Calculated properties

thermal ALD of HfSi on Si-terminated HfSi(210) (axes b < c < a) from HfCp2Cl2, then SiH3Cl (doses: 10 Pa for 2 s then 100 Pa for 10 s, with 5 s purges) was studied in a mean-field microkinetic model on RPBE//rev-vdW-DF2 (worse than guessing on published processes) (remark: this model missed its lab check; the model has no sink for the precursor's carbon, so any that stays limits growth; no growth of HfSi; that may be false, as this functional puts deposition too far uphill), where its net Hf atom uptake per ALD cycle at 100 °C equals 0.00 atoms/nm², its net Si atom uptake per ALD cycle at 100 °C equals 0.00 atoms/nm², its net Hf atom uptake per ALD cycle at 200 °C equals 0.00 atoms/nm², its net Si atom uptake per ALD cycle at 200 °C equals 0.00 atoms/nm², its net Hf atom uptake per ALD cycle at 300 °C equals 0.00 atoms/nm² and its net Si atom uptake per ALD cycle at 300 °C equals 0.00 atoms/nm².